{"formula": "Li2VNbO6", "sg": "No. 146", "xc": "PET-OMAD-S (machine-learned potential)", "remark": "without LO-TO splitting", "ω_max(Γ) [cm^-1]": 877}